Ta2Si (space group I4/mcm) / r²SCAN / αV/3 at 100 K: 3.4 ppm/°C / αV/3 at 200 K: 4.9 ppm/°C / αV/3 at 300 K: 5.5 ppm/°C / αV/3 at 400 K: 5.8 ppm/°C / αV/3 at 500 K: 5.9 ppm/°C / αV/3 at 700 K: 6.1 ppm/°C
ScSb3Te6 (space group R-3m, no. 166) / r²SCAN+rVV10 / αV/3 at 100 K: 12.1 ppm/°C / αV/3 at 200 K: 13.6 ppm/°C / αV/3 at 300 K: 14.0 ppm/°C / αV/3 at 400 K: 14.1 ppm/°C / αV/3 at 500 K: 14.1 ppm/°C / αV/3 at 700 K: 14.2 ppm/°C
AlB2-type HfB2 (space group P6/mmm, no. 191) / r²SCAN / αV/3 at 1000 K: 7.3 ppm/°C / αV/3 at 1300 K: 7.4 ppm/°C
Ba3Si6O12N2 (space group P-3, no. 147) / r²SCAN / αV/3 at 100 K: 6.1 ppm/°C / αV/3 at 200 K: 8.2 ppm/°C / αV/3 at 300 K: 9.1 ppm/°C / αV/3 at 400 K: 9.7 ppm/°C / αV/3 at 500 K: 10.1 ppm/°C / αV/3 at 700 K: 10.5 ppm/°C
TiW7 (space group Im-3m, no. 229) / r²SCAN / αV/3 at 100 K: 3.0 ppm/°C / αV/3 at 200 K: 4.3 ppm/°C / αV/3 at 300 K: 4.7 ppm/°C / αV/3 at 400 K: 4.8 ppm/°C / αV/3 at 500 K: 4.9 ppm/°C / αV/3 at 700 K: 5.0 ppm/°C
Ti4ON3 (space group Pm-3m, no. 221) / r²SCAN / αV/3 at 100 K: 3.0 ppm/°C / αV/3 at 200 K: 6.3 ppm/°C / αV/3 at 300 K: 8.0 ppm/°C / αV/3 at 400 K: 8.9 ppm/°C / αV/3 at 500 K: 9.4 ppm/°C / αV/3 at 700 K: 10.0 ppm/°C
orthorhombic PtGe / r²SCAN / αV/3 at 100 K: 9.2 ppm/°C / αV/3 at 200 K: 11.4 ppm/°C / αV/3 at 300 K: 11.9 ppm/°C / αV/3 at 400 K: 12.1 ppm/°C / αV/3 at 500 K: 12.2 ppm/°C / αV/3 at 700 K: 12.3 ppm/°C
Co2FeAl (space group Fm-3m, no. 225) / r²SCAN / αV/3 at 1000 K: 11.1 ppm/°C / αV/3 at 1300 K: 11.4 ppm/°C